Calculated properties

* BN [F-43m], Cu on B's site, charge 0, spin 1, about C2v symmetry, nucleus: Cu with 4 N at 1.79 to 1.82 Å, part of the defect and with the most spin: r²SCAN on HSE06 geometries (remark: transition-metal guests' couplings missed their lab check; the orbital term is left out, and may be large) ⁶³Cu anisotropic hyperfine constant b (A∥ = a + 2b) 47.4 MHz
* sapphire (Al$_2$O$_3$), C$_{O}$–Cu$_{i}$ center, charge +1, spin 1, about C1 symmetry, nucleus: Cu with 1 C at 1.89 Å, 5 O at 1.98 to 2.11 Å and 2 Al at 2.21 to 2.27 Å, part of the defect, 1.89 Å from the atom with the most spin: hybrid DFT (HSE06) (remark: transition-metal guests' couplings missed their lab check; the orbital term is left out, and may be large) ⁶³Cu anisotropic hyperfine constant b (A∥ = a + 2b) 111 MHz
* wurtzite ZnO, Cu$_{Zn}$–Mg$_{Zn}$ center, charge 0, spin 1/2, about C1 symmetry, nucleus: Cu with 4 O at 1.89 to 2.04 Å, part of the defect and with the most spin: DD-PBE0 on HSE06 geometries (remark: transition-metal guests' couplings missed their lab check; the orbital term is left out, and may be large) ⁶³Cu anisotropic hyperfine constant b (A∥ = a + 2b) 281 MHz
* diamond-cubic Ge [Fd$\bar{3}$m, no. 227], Cu$_{Ge}$ defect, at the measured lattice, charge -1, spin 1, about C3v symmetry, nucleus: Cu with 4 Ge at 2.31 to 2.35 Å, part of the defect and with the most spin: hybrid DFT (HSE06) (remark: transition-metal guests' couplings missed their lab check; the ground state is unsure; probably depends on the cell's size; sensitive to the k-mesh; rough, as it's sensitive to the k-mesh; the orbital term is left out, and may be large) ⁶³Cu anisotropic hyperfine constant b (A∥ = a + 2b) -25.5 MHz